crystal	symmetry	system	theory	remark	result
hR6-CaSi2	-	neutral interstitial hydrogen (H(i)), cell size N_atoms = 24	DFT (PBEsol)	doubtful	N(E) within ~0.4 eV of EF 0.248 states/eV per atom
Ba4SrCaO6	C2/m	-	MACE-MPA-0 (machine-learned potential)	-	B0 70 GPa
Hg2InSe	C2/m	-	PET-MAD-S 1.6+D3(BJ) (machine-learned potential)	without LO-TO splitting	highest-frequency Γ mode without LO–TO splitting 208 cm-1
Fe2NiGa	I4/mmm	-	PET-OMat-S (machine-learned potential)	-	minimum optical phonon frequency ω_min at the Γ point (imaginary modes negative) 161.1 cm-1
MgSn3Zn2O6	Cm	-	SG4	-	calculated widest gap in the density of states around EF 1.633 eV; calculated occupied-unoccupied gap 1.633 eV
Cd2OSe (100) surface	Cmc21	7.5 Å thick	hybrid DFT (HSE06)	-	valence band maximum below the vacuum level 6.4 eV
Hf3Rh2PdGaAl2	Amm2	(010) surface, 12.4 Å film	TASK	-	N(E) within ~0.2 eV of EF 0.523 states/eV per atom
MgCdZnS3	C2	-	DFT (r2SCAN)	-	calculated widest gap in the density of states around EF 2.493 eV; calculated occupied-unoccupied gap 2.493 eV